We ran r²SCAN on Ga2 Rh4 Sr3 (C2/m, monoclinic) and found that its σ_abs/V for a small spherical nanoparticle in water at λ = 400–700 nm is 17 μm²/μm³ and its σ_abs/V for a small spherical nanoparticle in water at λ = 700–1350 nm is 5.7 μm²/μm³. When Ge3 Ir2 Ru1 Sc3 (Amm2, orthorhombic) is calculated with r²SCAN, the density of states at the Fermi level with spin-orbit coupling is 0.35 per eV per atom. We ran r²SCAN+rVV10 on RbMgPuCl6 (P-31c) and found that its ΔE to next VB (same spin) is 0.00 eV and its depth of the opposite-spin valence-band top below the VBM is 2.59 eV. We ran r²SCAN on Au2 Mn1 Zn8 (Immm, orthorhombic) and found that its abs(m_spin) on Mn (SOC) is 3.61 μ_B and its total spin magnetization with SOC is 3.43 μB per formula unit.